Q: What does r²SCAN+rVV10 give for an O atom (in C3H7O2V; bonded to C and V; accepting an H bond from O) of the adsorbed product of the step O-VO(OiPr)2* + H → O-VO(OiPr)* + iPrOH (earlier: VO(OiPr)3 binds at O-H and loses OiPr as iPrOH) on α-cristobalite SiO2(101) with 4.9 single silanols per nm² (coverage 0.61 per nm²) (remark: the product may have lower forms)?
A: The bond distance R(O–C) is 1.43 Å, the bond distance R(O–V) is 1.85 Å, the H···A distance as acceptor A in O–H···A is 1.68 Å and the perpendicular height above the outermost heavy atom of the adsorbate-free substrate is 1.3 Å.